DFT results

Ti5Al2C3 MAX phase, r2SCAN structure | GGA-PBEsol | ballistic conductance per area (across the (0001) plane) 0.146 ×10¹⁵ S/m² | ballistic conductance per area (across the (10-10) plane) 0.486 ×10¹⁵ S/m² | ballistic conductance per area (across the (11-20) plane) 0.465 ×10¹⁵ S/m² | ballistic conductance per area (across the (10-11) plane) 0.485 ×10¹⁵ S/m²
isolated neutral Ca–Cr diatomic system, lowest electronic state found, spin-unrestricted | scalar-relativistic Hartree-Fock (remark: unlike r2SCAN's) | net number of unpaired spins (1.8 Å apart) 6 | net number of unpaired spins (2 Å apart) 6
NH2-functionalized (101) face of α-cristobalite SiO2 (4.9 groups/nm²), band of the N-H stretch of weakly hydrogen-bonded NH bonded to two Si (one mode per cell) at the reacting site after the step N-H* + SiMe3(NMe2) → N-SiMe3* + HNMe2, 1.6 nm² cell | GGA-PBEsol (remark: not checked against measurements; one of several forms of this termination; the product may have lower forms) | infrared intensity (per cell, field normal to the surface) 9.8 km/mol
O vacancy with extra H and F, near the a-SiO2/a-InGaZnO4 interface, 5.6 Å into the amorphous SiO2 from interface 1 | HSE (remark: one site in one model; not checked against measurements) | binding energy (positive if bound) relative to a free H atom and a free F atom (charge +2 before and after) 7.92 eV | binding energy (positive if bound) relative to a free H atom and a free F atom (charge 0 before and after) 7.49 eV | binding energy (positive if bound) relative to a free H atom and a free F atom (Fermi level at the VBM of amorphous InGaZnO4) 7.92 eV | binding energy (positive if bound) relative to a free H atom and a free F atom (Fermi level at mid-gap of amorphous InGaZnO4) 7.92 eV | binding energy (positive if bound) relative to a free H atom and a free F atom (Fermi level at the CBM of amorphous InGaZnO4) 7.92 eV
•N=Si2 center near the interface of Si3N4 on Si(001), 0.0 Å into the Si from interface 2, total charge +1, reaction: among the atoms of N-H + H in a bond of the channel, a step that breaks Si-H and Si-H and forms Si-Si and N-H | HISS (remark: one path at one site in one model; the same calculation in HSE06 missed its lab check) | energy of the final state relative to the neutral dangling bond alone, H2 in the gas and a hole at the valence edge of Si -4.46 eV
Re on B's site in free-standing monolayer h-BN | HSE (remark: such sites, shapes and spins missed their lab check) | distance from the Re atom to its nearest neighbour, N (charge -1) 1.94 Å | Bader charge of the Re atom (charge -1) 0.86 e
the gas-phase dissociation AlH(NH3) → AlH + NH3 | CCSD(T)//ωB97X-D3(BJ) (remark: not checked against measurements) | bond dissociation energy at 0 K 0.52 eV
isolated neutral Ti–Cu diatomic system, lowest electronic state found | scalar-relativistic r²SCAN | highest occupied orbital energy (0.5 Å apart) -3.94 eV | highest occupied orbital energy (0.6 Å apart) -2.65 eV | highest occupied orbital energy (0.7 Å apart) -3.99 eV | highest occupied orbital energy (0.8 Å apart) -4.01 eV | highest occupied orbital energy (0.9 Å apart) -4.03 eV | highest occupied orbital energy (1 Å apart) -3.98 eV
amorphous InGaZnO4 surface with an OH density of 6.9 nm⁻², MoO2Cl2 adsorbed on a full inhibitor layer of butanethiol (bound by BuSH + OH* → C4H9S* + H2O; 5.2 per nm²), 1.16 nm² cell, gas at 10 Pa | transition-state theory on optB88-vdW//r²SCAN+rVV10 (remark: not checked against measurements; one patch of a glass that a learned potential made; the slab has a lower form; with estimated vibrations) | log10 of the equilibrium fractional coverage by the intact molecule, ignoring reactions (400 °C) -9.3
reaction WH2Cp2* → WH2(cyclo[CCHCHCHCH])(Cp)* + H* on W(110) | rev-vdW-DF2 (remark: this method puts whole depositions too far uphill) | reaction energy (each species adsorbed separately) -0.81 eV
gaseous W(OH)3, name: trihydroxotungsten | PBE0-D3(BJ)//ωB97X-D3(BJ) (remark: a ground state's spin is unsure) | electronic energy of the doublet relative to the quartet 0.20 eV
two-Si-backed N dangling-bond trap near Si3N4 on polar-face Al0.25Ga0.75N, 5.2 Å into the amorphous Si3N4 from interface 1, the metal face, (0001), of Al0.25Ga0.75N against Si3N4, total charge +1, reaction: N-H + H on an anion → bare N + H2 | r²SCAN (remark: one path at one site in one model; the bonds that change differ from those named; not checked against measurements) | energy of the initial state relative to the neutral dangling bond alone, H2 in the gas and a hole at the valence edge of Al0.25Ga0.75N -4.57 eV | energy of the final state relative to the neutral dangling bond alone, H2 in the gas and a hole at the valence edge of Al0.25Ga0.75N -0.87 eV
gas-phase reaction GaMe(NMe2)2 → GaMe(NMe2) + NMe2 | a collision-limit estimate on ωB97M-V//PBE0-D3(BJ) (remark: not checked against measurements) | log10 of an upper bound on the high-pressure rate constant in s⁻¹ (200 °C) -14.9 | log10 of an upper bound on the high-pressure rate constant in s⁻¹ (300 °C) -8.9 | log10 of an upper bound on the high-pressure rate constant in s⁻¹ (400 °C) -4.7
fluorite-type CoSi2 (#225), Cu–vacancy defect pair (Cu_Co–Va_Co), in the lowest form on its migration path | r²SCAN (remark: a rival form or path lies close; not checked against measurements) | relaxation volume -0.9 Å³
dimer-reconstructed Si(100)-(2×1) surface with each dimer atom capped by one F, etch step (*Ge)SiF3 → *GeF + SiF2(g) (SiF2 leaving; once the site has reacted with 2 F2; Ge in place of three of the site's Si neighbours), 1.18 nm² cell | HSE06-D3(BJ)//r²SCAN+rVV10 with a ωB97M-V cluster correction (remark: not checked against measurements) | reaction energy (to the adsorbed products, before desorption) 2.61 eV
interstitial H in amorphous In-Ga-Zn oxide (In:Ga:Zn = 4:1:1), mean over samples, Fermi level at the conduction band minimum, against ½H2 | HSE06 (relaxed in HSE06) (remark: a learned potential made the glass; the activation energy is too high, to judge by measurements) | lowest formation energy plus long-range migration barrier (charge +1) 0.00 eV
amorphous SiOCN with 11% H (modelled as Si40O40N18C10H14), reaction Si-N + H2 → Si-H + H-N of one molecule with one Si-N bond, at one 1.77 Å bond picked as typical, with the attacked Si bonded to 1 O, 2 N and 1 C, and the leaving N to 3 Si at angles of 107° and 122° to the bond, with the molecule beside it, before it reacts | r²SCAN+rVV10 (remark: the glass is a bond-switching model) | distance from the attacked Si to the leaving N 1.78 Å | distance from the attacked Si to the molecule's attacking H 2.40 Å | distance from the molecule's attacking H to the transferred H 0.73 Å | distance from the leaving N to the transferred H 2.28 Å
one Au atom on free-standing pristine monolayer GaSe, at the transition state for passing through | r²SCAN+rVV10 | deformation energy of the sheet 1.81 eV
CH3OH* + Br* → CH3O* + HBr* on Mo(321) | harmonic transition-state theory on optB88-vdW//rev-vdW-DF2 (remark: the same calculation in rev-vdW-DF2 missed its lab check on barriers) | log10 of the forward rate constant in s⁻¹ (200 °C, per site at unit coverages) 1.9 | log10 of the forward rate constant in s⁻¹ (300 °C, per site at unit coverages) 3.8 | log10 of the forward rate constant in s⁻¹ (400 °C, per site at unit coverages) 5.1 | log10 of the backward rate constant in s⁻¹ (300 °C, per site at unit coverages) 11.1
β-Si3N4(0001) with 6.0 OH and 6.0 NH per nm², reaction O-H* + MoO2Br2 → O-MoOBr2(OH)*, 1.50 nm² cell | r²SCAN+rVV10 (remark: the slab has a lower form) | H-O distance at the transition state (a bond that the reaction forms) 1.16 Å | Mo-O distance at the transition state (a bond that the reaction forms) 2.13 Å | O-H distance at the transition state (a bond that the reaction breaks) 1.25 Å | lower bound on the transition state's imaginary frequency 1121 cm-1
amorphous In-Ga-Zn-O (In:Ga:Zn = 1:3:6), O atom (bonded to 1 Ga and 3 Zn; 2.79 Å from the defect) at an O vacancy holding two H (charge +2; as one H on metal and a hydroxyl; the missing O was bonded to 1 Ga and 3 Zn; nearest metals Ga at 1.7 Å, Zn at 2.0 Å, Zn at 2.1 Å, Zn at 2.4 Å and Ga at 3.3 Å) | HSE06 on r²SCAN geometries (remark: such values missed their lab check; a learned potential made the glass; includes a lasting rearrangement of the glass) | quadrupole coupling C_Q of ¹⁷O -2.34 MHz
low-k organosilicate glass (SiCOH) with a 2:3 CH3:Si ratio (Si27C18O45H54 supercell), reaction Si-CH3 + HBr → Si-Br + CH4 of one molecule with one Si-CH3 bond, lowest found in a search over such bonds | PBE0-D3(BJ) on r²SCAN+rVV10 geometries (remark: the same calculation in r2SCAN+rVV10 missed its lab check on reaction energies; the glass is a bond-switching model) | reaction energy (from the free gas and the empty glass, with the by-product removed to the gas, negative if favourable) -1.09 eV
W3Ni2N (P4132), r2SCAN structure | r²SCAN with spin–orbit coupling + Boltzmann transport with a constant mean free path (remark: the same calculation in r2SCAN missed its lab check) | ordinary weak-field Hall coefficient at 295 K (negative if electron-like) 2.02 ×10⁻¹⁰ m³/C
fcc Ir, P at a substitutional site (P_Ir) | GGA-PBEsol (remark: this method missed its lab check) | lowest principal value of the elastic dipole (positive if it expands the crystal) -2.0 eV | middle principal value of the elastic dipole (positive if it expands the crystal) -2.0 eV | highest principal value of the elastic dipole (positive if it expands the crystal) 0.1 eV